{"formula": "BeMg3TeS3", "sg": "Cm, #8", "xc": "DFT-PBEsol", "G_H [GPa]": 20.39, "Young's modulus E in the Hill approximation [GPa]": 54.45, "frequency of the highest optical mode at Γ in the computed cell [cm^-1]": 475.7, "excess enthalpy over a mechanical mixture of Cm BeMg3Te4 and Cm BeMg3S4 [meV/atom]": 70.85, "VRH Poisson's ratio": 0.335, "isotropic aggregate V_P [km/s]": 5.401}